DFT results

Crystal	System	Theory	Remark	Shortest Mo–Mo bond length [Å]	Maximum Mo–Mo bond length [Å]	Mo–Ge bond length to the adsorbate [Å]
pristine Mo(110)	surface Mo atom (bonded to 10 Mo, and to Ge of the adsorbate; 0.1 Å above the adsorbate-free surface's top heavy atom) beside reacted GeH4 (split into GeH (on Mo) and 3 × H (on Mo)), coverage 0.89 × 10¹⁴ cm⁻²	r²SCAN+rVV10	other products may be lower	2.70	3.16	2.94